Computed values

We ran BEEF-vdW on substitutional Ga on the Al site in Al2Ru3Nb (P4/mmm) (1 out of 8) and found that its density of states within about 0.4 eV of the Fermi level is 0.467 states/eV per atom. When Zn7Ti3Sc3 (R3m) is calculated with MACE-MPA-0 (machine-learned potential), the volume is 16.8 Å³/atom. We ran HSE12 on a neutral Au monovacancy in Au2RhBa5 (Pbam) (32-atom supercell) and found that its density of states within about 0.4 eV of the Fermi level is 0.544 states/eV per atom. When neutral antisite P on the As sublattice in In4NPAs2 (Pmm2) (32-atom supercell, referenced to the pure elements) is calculated with HSE06 (remark: doubtful: it includes the strain energy of another functional's geometry), the defect formation energy is 0.01 eV. When Bi2MgTe4 (R-3m) is calculated with rVV10 (remark: without LO-TO splitting), the top optical phonon is 190 cm-1. When a neutral Ge monovacancy (site 1 of 4) in ordered Ge0.625Si0.375 (Amm2) (Ge-rich environment, 48 atoms per supercell) is calculated with PET-OMAD-S (machine-learned potential), the defect formation energy is 2.72 eV. We ran HSE06 on BeHg4Te5 (I-4) and found that its energy of formation is -0.31 eV/atom. When Ni6Si7Ge (Pm) is calculated with LDA (remark: doubtful: it includes the strain energy of another functional's geometry), the energy of formation is -0.41 eV/atom. We ran MACE-MPA-0 (machine-learned potential) on Ir3Ba2O8 (110) (C2/m) (t_film = 5.6 Å) and found that its surface energy is 0.68 J/m2. We ran PBEsol on Fe substituting for V (site 1 of 3) in TaV3Ga2C2 (P3m1) (8.33% Fe) (remark: doubtful) and found that its net spin moment of the cell is 1.329 μB. We ran LDA on U2PN2 (11-20) (P-3m1) (t_film = 7.5 Å) and found that its work function is 3.20 eV. We ran PBEsol on Mo2Nb (I4/mmm) and found that its elastic constant C13 is 155.8 GPa, its elastic constant C33 is 426.2 GPa, its elastic constant C44 is 87.17 GPa, its Poisson's ratio (Hill average) is 0.315, its longitudinal speed of sound in a polycrystal is 6.282 km/s and its transverse speed of sound in a polycrystal is 3.264 km/s. When a neutral Ca vacancy in CaCoGa4 (P21/m) (24-atom cell, from the pure elements) is calculated with HSE06 (remark: doubtful: it includes the strain energy of another functional's geometry), the defect formation energy is 2.85 eV. When a neutral Sc vacancy (4-fold site) in YSc4CuS8 (R3m) (28-atom cell) is calculated with HSE06, the theoretical widest gap near the Fermi level is 2.200 eV and the theoretical gap between filled and empty levels is 0.000 eV. When Zr4C3O (Cmmm) is calculated with BEEF-vdW, the density of states within about 0.4 eV of the Fermi level is 0.268 states/eV per atom, the shear modulus (Hill average) is 152.6 GPa, the Young's modulus (Hill average) is 370.1 GPa, the Poisson's ratio (Hill average) is 0.212, the longitudinal speed of sound in a polycrystal is 7.898 km/s and the transverse speed of sound in a polycrystal is 4.772 km/s. We ran PBEsol on SnPb3S4 (010) (C2/m) (t_film = 8.3 Å) and found that its theoretical smallest direct gap is 1.123 eV.